| Compound | Space group | System | Functional | Result | lab value |
|---|---|---|---|---|---|
| Rb(HF)F·H$_{2}$O | Pc | - | r2SCAN+rVV10 | volume per atom 11 Å^3/atom | - |
| Na$_{3}$Mg$_{2}$NbO$_{6}$ | C2/m | - | r2SCAN | volume per atom 11 Å^3/atom | - |
| ZnMn$_{4}$Fe$_{2}$O$_{7}$ | C2/m | - | r2SCAN+U | formation energy from the elements -1.8 eV atom⁻¹ | - |
| RhSn2 | I4/mcm | - | PBE | net magnetization 0.0 μ_B/atom | - |
| Mg2GaB2 | R-3m | - | r2SCAN | calculated density 3.51 g/cm3; energy relative to the most stable decomposition products 35 meV per atom; atomisation energy per atom 3.87 eV atom⁻¹; electronic density of states at the Fermi level N(E$_{F}$) 0.25 per eV per atom | - |
| MgIn2Se4 | C2/m | - | mBJ | calculated offset of the smallest direct gap above E$_{g}$ from the modified Becke–Johnson (mBJ) potential 0.07 eV | - |
| Sm$_{3}$Ir$_{2}$Pt$_{2}$Al$_{4}$ | Immm | - | PBE | calculated density 10.30 g/cm3; energy relative to the most stable decomposition products 20 meV per atom; electronic density of states at the Fermi level N(E$_{F}$) 0.53 per eV per atom | - |
| GaCrWO$_{6}$ | P-42$_{1}$m | - | r2SCAN+U | calculated E$_{g}$ 1.6 eV | - |
| SrHf(BO$_{3}$)$_{2}$ | R-3 | - | r2SCAN | calculated density 5.25 g/cm3; energy relative to the most stable decomposition products -14 meV per atom; atomisation energy per atom 6.96 eV atom⁻¹ | - |
| Cs$_{2}$Pb$_{2}$O$_{3}$ | I2$_{1}$3 | - | r2SCAN | net magnetization 0.0 μ_B/atom | - |
| β1-potassium hexafluorouranate(IV) | - | - | r2SCAN | net magnetization 0.0 μ_B/atom | - |
| K2Tl2Bi | Cmce | - | PBE | net magnetization 0.0 μ_B/atom | - |
| K2Sr2CuO2F4 | I4/mmm | - | r2SCAN | max. atomic moment 0.50 Bohr magnetons; net magnetization 0.00 T; energy of the lowest non-ferromagnetic order relative to the ferromagnetic state -76 meV per magnetic atom | - |
| Ni2P2O7 | C2/m | - | r2SCAN+U | max. atomic moment 1.74 Bohr magnetons; net magnetization 0.00 T; energy of the lowest non-ferromagnetic order relative to the ferromagnetic state -2 meV per magnetic atom | - |
| Li$_{4}$ScRhSn$_{2}$ | R3m | - | r2SCAN | compression modulus 58 GPa | - |
| Ir3DyB2 | P6/mmm | - | PBE | formation energy from the elements -0.7 eV atom⁻¹ | - |
| sodium lutetium tungstate | I-4 | - | r2SCAN | calculated density 7.80 g/cm3; energy relative to the most stable decomposition products 7 meV per atom; atomisation energy per atom 6.37 eV atom⁻¹ | - |
| SrCu$_{2}$PdO$_{4}$ | P4/mmm | - | r2SCAN | volume per atom 14 Å^3/atom | - |
| K$_{5}$Co$_{2}$F$_{12}$ | C2/m | - | r2SCAN+U | volume per atom 16 Å^3/atom | - |
| Cs$_{2}$AgCoI$_{6}$ | Fm-3m | spin polarization neglected | r2SCAN | shear modulus 10 GPa; E 27 GPa | - |
| BaMo$_{3}$Te$_{3}$ | P6$_{3}$/m | - | r2SCAN+rVV10 | calculated density 7.39 g/cm3; energy relative to the most stable decomposition products 52 meV per atom; atomisation energy per atom 4.69 eV atom⁻¹; electronic density of states at the Fermi level N(E$_{F}$) 0.42 per eV per atom | - |
| EuNi$_{2}$ | P6$_{3}$/mmc | - | r2SCAN | formation energy from the elements -0.1 eV atom⁻¹ | - |
| MoSBr | F-43m | - | HSE06 | calculated E$_{g}$ 1.8 eV | - |
| potassium vanadium trifluoride | P6$_{3}$/mmc | - | r2SCAN | formation energy from the elements -3.0 eV atom⁻¹ | - |
| K$_{2}$CuVSe$_{4}$ | Fddd | - | PBE | formation energy from the elements -0.9 eV atom⁻¹ | - |
| Ag$_{4}$GeTe$_{3}$ | P6$_{3}$/mmc | - | PBE | net magnetization 0.0 μ_B/atom | - |
| LaUO$_{4}$ | I4$_{1}$/a | - | PBE | formation energy from the elements -3.4 eV atom⁻¹ | - |
| AgYSe$_{2}$ | P-3m1 | - | r2SCAN+rVV10 | volume per atom 24 Å^3/atom | - |
| K2LiAlP2 | P-4m2 | - | r2SCANh | net magnetization 0.0 μ_B/atom | - |
| silver tetrafluoroaurate | P4/mcc | - | HSE06 | calculated E$_{g}$ 2.6 eV | - |
| α-germanium selenide | - | - | r2SCAN+rVV10 | calculated density 5.32 g/cm3; energy relative to the most stable decomposition products 29 meV per atom; atomisation energy per atom 3.59 eV atom⁻¹ | density = 5.6 g/cm³, cohesive energy = 642 kJ/mol (heats of formation) |
| Cs$_{2}$KYCl$_{6}$ | Fm-3m | - | G0W0 from r2SCAN | minimum over k of E$_{c}$(k) − E$_{v}$(k) in r2SCAN-based G0W0 8.38 eV; offset of the smallest direct gap above the band gap in G0W0 starting from r2SCAN 0.00 eV | - |